Calculated properties

GGA-PBEsol gives a neutral Cd interstitial in Cd2SnO4 in Pbam (28-atom cell, from the pure elements) a formation enthalpy of 3.8 eV.
r²SCAN gives the ZnSb2(001) surface in P21/c (d_slab = 8.6 Å) a computed VBM–CBM gap of 0.9 eV.
GGA-PBEsol predicts that HfTa4C2N2 in C2/m has an electronic DOS in a window of about ±0.4 eV centered on the Fermi energy of 0.392 states/eV per atom and an excess enthalpy over a mechanical mixture of I4/m HfTa4N4 and I4/m HfTa4C4 of -1.781 meV per atom.
r2SCAN+D3(BJ) gives a neutral Se vacancy (5-fold site) in Ca6ZrSe8 in Fm-3m (30-atom cell) (remark: doubtful: the moment doesn't fit the electron count, so bands are partly filled on this k-mesh) a computed largest Eg near the Fermi energy of 1.347 eV and a computed electronic gap between occupied and empty levels of 0.000 eV.
r²SCAN predicts that a neutral Mg interstitial in MgCdZn3O5 in Cm (30-atom cell) has a greatest distance moved by any host atom of 0.898 Å.
HSE12s predicts that MgMnIn4Se8 in R3m (remark: not the ground state) has a largest local magnetic moment (spin contribution) of 4.651 μB.
r2SCAN+rVV10 predicts that a neutral Se vacancy (next to 2 Sb and 1 Sc) in a sheet of ScSbSe2Te (30-atom cell) (remark: doubtful) has an E_vac − E_CBM of 4.2 eV.
HSE gives substitutional Au on the Mg site in MgRh4Zn2In in P4/mmm (substituted fraction x = 1/4) an electronic DOS in a window of about ±0.4 eV centered on the Fermi energy of 0.354 states/eV per atom.
EV93 gives Sr2BiSbO6 in R3 an ε∞ (isotropic average) of 4.155, a mean long-wavelength refractive index of 2.038 and a ne − no of -0.180.
GGA-PBEsol gives the Fe3Al2Ge(10-10) surface in P63/mmc (d_slab = 4.2 Å) a total magnetic moment per atom of 1.1 μB per atom.
WC predicts that CaIn3Bi2 in C2/c has a computed VBM–CBM gap of 0.0 eV.
r2SCAN+rVV10 predicts that the CoSn4(001) surface in I41/acd (d_slab = 5.8 Å) has a vacuum work function of 4.2 eV.